Simulation summary

| compound | symmetry | theory | mean atomic volume [Å³/atom] |
|---|---|---|---|
| Sr<sub>2</sub>Cu<sub>3</sub>O<sub>5</sub> | Immm | MACE-MPA-0 (machine-learned potential) | 12.7 |